| formula | space group | theory | lowest ω_opt(Γ) (< 0 if imaginary) [cm-1] |
|---|---|---|---|
| Ge9C | No. 160 | PET-OMAD-S (machine-learned potential) | 43.65 |
| Na2CdSiSeTe3 | No. 8 | PBEsol | 41.96 |